Calculated properties

* S8 Sn2 Ta1 Ti1 [P2/m, no. 10], two-dimensional (2D) nanosheet, 3 monolayers: LDA average DOS within approximately ±0.2 eV of the Fermi level 0.193 states/eV per atom
* As1 Fe1, slab cut parallel to the (001) plane, around 9 angstroms thick, outermost arsenic swapped out for antimony: HSE06 average DOS within approximately ±0.2 eV of the Fermi level 0.188 states/eV per atom, spin polarization near the Fermi level 40.64 %, maximum atom-resolved spin moment 2.898 μ_B
* β-MoNi4 (101), 11.9 Å thick film: WC average DOS within approximately ±0.2 eV of the Fermi level 1.033 states/eV per atom
* Au2 Sb1 Te1 (11-20) [R-3m, no. 166], 4.0 Å thick film: r²SCAN+SOC (remark: doubtful) average DOS within approximately ±0.2 eV of the Fermi level 0.370 states/eV per atom
* In1 Mg5 (100) [Amm2, no. 38], 6.5 Å thick film: TM average DOS within approximately ±0.2 eV of the Fermi level 0.554 states/eV per atom
* As2 Zr3, slab cut parallel to the (001) plane, around 10 angstroms thick, outermost zirconium swapped out for hafnium: PBEsol average DOS within approximately ±0.2 eV of the Fermi level 0.771 states/eV per atom
* C3 Ti3 V1 (001) [Cmcm, no. 63], 10.8 Å thick film: PBEsol average DOS within approximately ±0.2 eV of the Fermi level 0.509 states/eV per atom
* Ni1 Si2 Ti1 V2 (11-20) [R-3m, no. 166], 3.7 Å thick film: r²SCAN+rVV10 average DOS within approximately ±0.2 eV of the Fermi level 1.091 states/eV per atom
* WRu6Al5 [Cmmm], (010) surface, 12.7 Å film: r²SCAN average DOS within approximately ±0.2 eV of the Fermi level 0.573 states/eV per atom
* Nb1 Ta3 V1 (100) [C2/m, no. 12], 6.6 Å thick film: LDA average DOS within approximately ±0.2 eV of the Fermi level 1.461 states/eV per atom
* Fr1 Pb1 Sb1 [C2/m, no. 12]: r²SCAN+SOC average DOS within approximately ±0.2 eV of the Fermi level 0.150 states/eV per atom
* Cu3 Si1 [P63/mmc, no. 194]: r²SCAN+D4 average DOS within approximately ±0.2 eV of the Fermi level 0.253 states/eV per atom